DFT results

Task: estimate the r2SCAN+rVV10 result for O7Pb3Ti2 (space group Imm2).
Answer: energy of formation -2.35 eV/atom

Task: estimate the r2SCAN meta-GGA result for BaBiPdSn2 (space group I4mm).
Answer: energy of formation -0.64 eV/atom

Q: What does r2SCAN meta-GGA give for BeB2N2 (space group R-3m)?
A: The energy of formation is -0.53 eV/atom.

Task: estimate the r2SCAN+rVV10 result for Ag3SBr3Cl (space group C2).
Answer: energy of formation -0.38 eV/atom

Q: What does r2SCAN meta-GGA give for NaPdAg (space group Imma)?
A: The energy of formation is -0.16 eV/atom.

Q: What does r2SCAN+D4 give for La2SiO4I2 (space group P21/c)?
A: The energy of formation is -3.08 eV/atom.

Q: What does r2SCAN meta-GGA give for platinum dioxide (space group C2/m)?
A: The energy of formation is -0.58 eV/atom.
As measured, PtO2 (phase not stated) has a formation enthalpy of -133.3 kJ/mol.

Q: What does r2SCAN meta-GGA give for ferroelectric sodium nitrite?
A: The energy of formation is -0.94 eV/atom.
In the lab, it shows a formation enthalpy of -359 kJ/mol, or -0.93 eV/atom (rhombic, 298 K).

Task: estimate the HSE06 hybrid DFT result for LaAsO4 (space group I41/a).
Answer: energy of formation -2.48 eV/atom
Experiment gives LaAsO4 (P21/c) a formation enthalpy of -1556.9 kJ/mol (298 K).

Task: estimate the r2SCAN meta-GGA result for CaInF3 (space group R-3c).
Answer: energy of formation -3.15 eV/atom

Task: estimate the HSE06 hybrid DFT result for bismuth magnesium titanate (space group R3).
Answer: energy of formation -2.08 eV/atom

Task: estimate the HSE06+D3 result for tin diselenide (space group R-3m).
Answer: energy of formation -0.44 eV/atom
As measured, SnSe2 (P-3m1) has a formation enthalpy of -125 kJ/mol (298 K).

Q: What does DFT (PBE) give for CdInPt (space group I4/mmm)?
A: The energy of formation is -0.39 eV/atom.

Task: estimate the rev-vdW-DF2 result for zinc hydroxide (space group P2_1).
Answer: energy of formation -1.20 eV/atom
In experiments on Zn(OH)2 (I, P212121), the formation enthalpy is -153.5 kcal/mol, or -1.331 eV/atom (298 K, stable form).

Task: estimate the r2SCAN+rVV10 result for KSScSe (space group R-3m).
Answer: energy of formation -1.97 eV/atom

Task: estimate the r2SCAN meta-GGA result for Dy3S4 (space group I-43d).
Answer: energy of formation -2.30 eV/atom

Task: estimate the r2SCAN+rVV10 result for HgI4 (space group C2/c) (no spin).
Answer: energy of formation -0.13 eV/atom

Q: What does r2SCAN+rVV10 give for ClSZr (space group P3m1)?
A: The energy of formation is -1.83 eV/atom.

Task: estimate the r2SCAN+rVV10 result for Cr2GaLu (space group Fm-3m).
Answer: energy of formation -0.21 eV/atom

Q: What does HSE06+D3 give for KSbZn (space group P4/nmm)?
A: The energy of formation is -0.45 eV/atom.

Q: What does r2SCAN+rVV10 give for AuBaFS (space group P4/nmm)?
A: The energy of formation is -2.12 eV/atom.

Task: estimate the r2SCAN meta-GGA result for OsTa2Tc2Zr (space group P3m1).
Answer: energy of formation -0.57 eV/atom

Task: estimate the r2SCAN meta-GGA result for Cu3Au-type Au3Li.
Answer: energy of formation -0.37 eV/atom

Q: What does r2SCAN+rVV10 give for AsCaLi (space group P4/nmm)?
A: The energy of formation is -1.22 eV/atom.